Compound & Space group & Case & Method & Remark & Result \\
\hline
K2CuVS4 & Fddd & - & r2SCAN meta-GGA & - & calculated min. direct gap 1.40 eV \\
Co6Al5Ge & Cmmm & - & r2SCAN meta-GGA & - & bulk modulus B$_0$ 186 GPa \\
CsK8Br & I4/mmm & (114) surface & r2SCAN+rVV10 & - & surface energy γ 0.16 J m⁻² \\
Co$_3$RhSn$_3$Ge$_3$Te$_6$ & R$\bar{3}$, rhombohedral & temperature: 300, carriers: electrons, doping: 19 & r2SCAN's bands with HSE06's correction to the gap (with spin-orbit coupling) & - & calculated E$_{gap}$ with SO coupling 0.92 eV \\
Zn$_2$InAsSe$_2$ & P3m1, trigonal & - & r2SCAN+rVV10 & - & magnetic moment 0.00 μB/atom \\
NaB$_{12}$ & I$\bar{4}$2m, tetragonal & - & r2SCAN meta-GGA & - & magnetic moment 0.00 μB/atom \\
Ir$_2$Te$_3$ & Pbcn, orthorhombic & - & r2SCAN meta-GGA & with spin-orbit coupling & energy above the convex hull of competing phases 55 meV per atom \\
LaTiSiO4N & Cc & - & r2SCAN+rVV10 & - & ΔH$_f$ -3.10 eV/atom \\
Zr$_4$Tc & I4/m, tetragonal & - & r2SCAN meta-GGA & - & crystal density 7.29 g/cm^3; energy above the convex hull of competing phases -11 meV per atom; cohesive energy per atom 6.00 eV/atom; density of states at the Fermi level 0.97 per eV per atom \\
Pb$_4$HfTiO$_8$ & P$\bar{4}$b2, tetragonal & wavelength: 589 & HSE06 with independent particles, at 589 nm & - & refractive index n at 589 nm from the HSE06 band structure (below the direct band gap) 2.27; birefringence Δn at 589 nm from the HSE06 band structure (for a photon energy below the direct gap) 0.017 \\
Hf$_4$CN$_3$ & P4/mmm, tetragonal & - & DFT (PBEsol) & - & bulk modulus B$_0$ 275 GPa \\
Ge3TeSe2 & Pnma & - & Meep, on r2SCAN+rVV10 with the gap of HSE06 & - & WGP ER (λ = 365 nm) 53.9 dB; TM transmittance of the wire-grid polarizer at 365 nm 57 % \\
SrCaMn$_2$Bi$_2$H$_2$ & P4mm, tetragonal & - & HSE06 hybrid DFT & - & ΔH$_f$ -0.58 eV/atom \\
PtO & P42/mmc & (210) surface & r2SCAN meta-GGA & - & surface energy γ 1.17 J m⁻² \\
FeIn & P4/mmm & double counting: fixed, bands: r2scan, kelvin: 600 & r2SCAN+DMFT at 600 K with a fixed double counting & - & change in resistivity ρ on lowering the assumed scattering rate from Γ to Γ/10 3 %; DMFT power factor in the paramagnetic state at 600 K 0.3 μW/(cm K²); paramagnetic-state electron thermal conductivity at 600 K from dynamical mean-field theory 7.4 W/(m·K) \\
WRe$_2$C & P6$_3$/mmc, hexagonal & - & r2SCAN meta-GGA & - & crystal density 18.44 g/cm^3; energy above the convex hull of competing phases 315 meV per atom; cohesive energy per atom 7.44 eV/atom; density of states at the Fermi level 0.48 per eV per atom \\